First-principles data

[BEEF-vdW on rescaled rev-vdW-DF2 geometries] Si-terminated tetragonal WSi2(112) surface with one Si atom at 4.4 Å depth replaced by Mo (remark: the same calculation in rev-vdW-DF2 missed its lab check on pure metals): substitution energy (Mo taken from solid Mo, Si returned to solid Si) = 2.07 eV
[r²SCAN with semicore states] amorphous InZnO_x (In/Zn = 1/1), O atom (bonded to 2 In and 2 Zn at 1.94 to 2.36 Å), defect-free, quenched sample 4 (remark: such values missed their lab check; a learned potential made the glass): quadrupole coupling C_Q of ¹⁷O = -1.64 MHz